Computed values

crystal	case	functional	magnetic moment summed over the atomic spheres of the SiF at 8.8 fs [Bohr magnetons]	magnetic moment summed over the atomic spheres of the SiF at 19.3 fs [Bohr magnetons]	magnetic moment summed over the atomic spheres of the SiF at 29.8 fs [Bohr magnetons]	magnetic moment summed over the atomic spheres of the SiF at 44.8 fs [Bohr magnetons]	magnetic moment summed over the atomic spheres of the SiF at 59.8 fs [Bohr magnetons]	magnetic moment summed over the atomic spheres of the SiF at 77.8 fs [Bohr magnetons]
Si0.5Ge0.5(100)-(2×1), with one H on each dimer atom, then modified (H replaced by F: 0.8 per nm²)	recoil ejection of SiF from the surface, kick along the outward normal to the group SiF as a whole, which has 2 Si-Si and 1 Si-Ge bonds to the surface and whose Si lies 1.57 Å below the highest atom, 1.22 nm² cell at 0 K, one trajectory after a recoil of 8.598 eV	r2SCAN molecular dynamics	0.00	0.00	0.01	0.01	0.00	0.00